Simulation summary

According to vdW-DF3-opt1, TaCu [R-3m] has a volume of 15.0 Å³/atom. At the PET-MAD-S 1.6 (machine-learned potential) level, Pb4SnS3Se2 [I4/mmm] (uniaxial strain ∥ [110]: -2%) shows a volume of 27.1 Å³/atom.